Calculated properties

[r2SCAN] YMg2Au2Ga2 (space group R-3m, #166): elastic constant (C11) = 161 GPa, elastic constant (C12) = 69.3 GPa, elastic constant (C13) = 62.5 GPa, elastic constant (C33) = 75.1 GPa, elastic constant (C44) = 39.6 GPa, elastic constant (C14) = -6.9 GPa
[r2SCAN] Sr3Au3Sn2 (space group Cmcm, #63): interband ε2 (3 eV) = 8.3, interband ε2 (5 eV) = 5.3
[HSE06] AgCrTiS4 (space group P2, #3): theoretical least direct gap = 1.19 eV
[r²SCAN+rVV10] KYCdBr6 (space group P-31c, #163): volume = 34 Å³/atom
[HSE06] NaYbIrH6 (space group F-43m, #216): theoretical band gap = 1.7 eV
[r²SCAN+rVV10] HgPuI2 (space group R3m, #160): volume = 38 Å³/atom
[r2SCAN] Ca4Pd3Au (space group Pmm2, #25): reflectance (450 nm) = 46 %, reflectance (550 nm) = 54 %, reflectance (633 nm) = 58 %, reflectance (650 nm) = 58 %
[r2SCAN] Ni3In2Te2 (space group R-3m, #166) (remark: metallic, and in good metals electrons carry most of the heat): bulk over shear modulus = 2.18, longitudinal sound speed = 3.67 km/s, transverse sound speed = 1.96 km/s, mean sound speed = 2.19 km/s, Debye temperature = 243 K, minimum lattice thermal conductivity = 0.59 W/(m K)
[r2SCAN] Cs2Be2O3 (space group P21/c, #14): energy above hull = 25 meV/atom, cohesive energy = 4.75 eV/atom, density = 3.83 g/cm³
[r²SCAN+rVV10] RaMgAs2 (space group Fmm2): states at Fermi level with spin-orbit coupling = 0.06 per eV per atom
[r2SCAN] NbNi4P2 (space group P42/mnm): energy of formation = -0.7 eV/atom
[r2SCAN] Sc6CrTe2 (space group P-62m, #189): mean Bader charge (Sc) = 1.14 e, mean Bader charge (Cr) = -3.13 e, mean Bader charge (Te) = -1.86 e
[r2SCAN] Pt3GaB (space group P21/m): colour CIELAB (L*) = 77, colour CIELAB (a*) = -2, colour CIELAB (b*) = 2, colour CIELAB (C*) = 3
[r2SCAN] Li3TeS3Br (space group R3m, #160): band centre from the valence band top (filled shells, Br 4p) = -1.71 eV
[r2SCAN] Ra3Ge2B6O16 (space group P-1, #2): electrons per atom (filled shells, Ge 4s) = 0.6, band centre from the valence band top (filled shells, Ge 4s) = -8.34 eV, electrons per atom (filled shells, Ge 4p) = 1.0, band centre from the valence band top (filled shells, Ge 4p) = -5.03 eV, electrons per atom (filled shells, B 2p) = 1.1, band centre from the valence band top (filled shells, B 2p) = -5.34 eV
[r2SCAN] CaHfAu4 (space group P4/mmm, #123): permittivity at 633 nm (ε1) = -1.5, permittivity at 633 nm (ε2) = 13